Simulation summary

crystal, space group, system, theory, result
wurtzite GaSb, P63mc, +1% biaxial strain in the (0001) plane, vdW-DF-C09, strain energy Es 2.130 meV per atom; average in-plane stress (tensile positive) 1.130 GPa
Mg5Zn3O8, R3m, "+1% biaxial strain in the (0001) plane, other dimensions held", PBE, strain energy Es 2.094 meV per atom; average in-plane stress (tensile positive) 3.689 GPa
Nb2TiVSe8, C2/m, +0.75% biaxial strain in the (001) plane, MACE-MPA-0 (machine-learned potential), strain energy Es 0.845 meV per atom; average in-plane stress (tensile positive) 0.807 GPa
ordered Mg0.5Zn0.5F2, Cmmm, -2.25% biaxial strain in the (001) plane, LDA, strain energy Es 6.970 meV per atom